CuNpSbO (P4/nmm) by LDA → theoretical band gap 0.00 eV
Ga2Cu4VSc (P4/mmm) by MACE-MPA-0 (machine-learned potential) (remark: not the ground state) → formation energy -0.07 eV/atom
MoReSnS6 (P3m1) by LDA (remark: doubtful: it includes the strain energy of another functional's geometry) → formation energy -0.47 eV/atom
In2CuPt2MnTi2 (P-4m2) by GGA-PBEsol → lowest optical phonon at the zone centre (negative if imaginary) 34.42 cm⁻¹
MoBaH6 (R-3m) by HSE06 → largest spin moment on one atom 2.346 μB
HgMn2C (R-3m) by PET-OMat-S (machine-learned potential) → formation energy 0.05 eV/atom
PbLi2F6 (P-31m) by BLYP (remark: without LO-TO splitting) → highest zone-center phonon frequency 436 cm-1
cubic double perovskite NbYBa2O6, +2.4% biaxial strain parallel to (001), zero out-of-plane strain by GGA-PBEsol → energy relative to the unstrained cell 17.46 meV/atom, mean in-plane stress, positive in tension 7.687 GPa